Simulation summary

Cd2SbPTe6 (space group Cm) by LDA -> mean density of states in a window of roughly ±0.2 eV centred on E$_F$ 0.389 states/eV per atom
Zr2N (space group P42/mnm) by revPBE -> mean density of states in a window of roughly ±0.2 eV centred on E$_F$ 0.504 states/eV per atom
AgCu$_2$Ga (space group F$\bar{4}$3m) by optB88-vdW -> mean density of states in a window of roughly ±0.2 eV centred on E$_F$ 0.275 states/eV per atom, ⟨v$_F$⟩ 11.81 10⁵ m/s
Zn$_3$Sb$_2$ (space group Pn$\bar{3}$m), 4.5 GPa by PBEsol (remark: doubtful) -> mean density of states in a window of roughly ±0.2 eV centred on E$_F$ 0.247 states/eV per atom
HfCrN$_2$ (space group P$\bar{3}$m1) by PBEsol -> mean density of states in a window of roughly ±0.2 eV centred on E$_F$ 0.344 states/eV per atom, ⟨v$_F$⟩ 3.439 10⁵ m/s, degree of spin polarisation around E$_F$ 30.86 %, largest atomic spin magnetic moment 2.181 μ_B
AgGaSeTe (space group P3m1) by PBEsol -> mean density of states in a window of roughly ±0.2 eV centred on E$_F$ 0.367 states/eV per atom, ⟨v$_F$⟩ 6.468 10⁵ m/s
TaW$_3$ (space group Pm$\bar{3}$n), (110) in-plane biaxial strain of -1% by LDA -> mean density of states in a window of roughly ±0.2 eV centred on E$_F$ 0.659 states/eV per atom, E$_{strain}$ 4.205 meV/atom, avg. in-plane stress (+ = tension) -4.284 GPa
ordered HfSSe$_{0.5}$Te$_{0.5}$ (space group P3m1) by PBE+D3(BJ) -> mean density of states in a window of roughly ±0.2 eV centred on E$_F$ 0.233 states/eV per atom, ħω_p (directional average) 2.260 eV, intraband plasma energy for polarisation parallel to the basal plane 2.733 eV, free-carrier plasma energy in the c direction 0.618 eV, ⟨ρλ⟩ (orientational average) 44.16 10⁻¹⁶ Ω m², bulk resistivity × MFP, basal plane 30.74 10⁻¹⁶ Ω m²
AgCd (space group P$\bar{6}$m2) by PBEsol -> mean density of states in a window of roughly ±0.2 eV centred on E$_F$ 0.295 states/eV per atom, ⟨v$_F$⟩ 12.70 10⁵ m/s
MgPt$_4$Sn (space group F$\bar{4}$3m) by PBEsol -> mean density of states in a window of roughly ±0.2 eV centred on E$_F$ 0.690 states/eV per atom
half-Heusler MnNiSb (space group F-43m) by vdW-DF-cx -> mean density of states in a window of roughly ±0.2 eV centred on E$_F$ 0.246 states/eV per atom, ⟨v$_F$⟩ 8.026 10⁵ m/s, degree of spin polarisation around E$_F$ 97.81 %, largest atomic spin magnetic moment 3.626 μ_B; vs measured: ordered moment = 3.85 μB (half-Heusler, for Mn, spin moment only, XMCD sum rules)
AgCuMn2Sb2 (space group P-4m2), +0.75% biaxial strain in the (001) plane by PBE -> mean density of states in a window of roughly ±0.2 eV centred on E$_F$ 0.475 states/eV per atom, largest atomic spin magnetic moment 3.882 μ_B
Ag$_3$Cu$_3$Sn$_2$ (space group Pm), uniaxial strain ε = +2% along [001] by PBEsol -> mean density of states in a window of roughly ±0.2 eV centred on E$_F$ 0.280 states/eV per atom
Ti3NbC4 (space group P-43m) by r2SCAN+SOC -> mean density of states in a window of roughly ±0.2 eV centred on E$_F$ 0.407 states/eV per atom
Li$_2$RhAl (space group F$\bar{4}$3m) by LAK -> mean density of states in a window of roughly ±0.2 eV centred on E$_F$ 0.320 states/eV per atom, ⟨v$_F$⟩ 8.181 10⁵ m/s
SnAl$_2$ (space group P$\bar{3}$m1) by PBE -> mean density of states in a window of roughly ±0.2 eV centred on E$_F$ 0.486 states/eV per atom, ⟨v$_F$⟩ 13.45 10⁵ m/s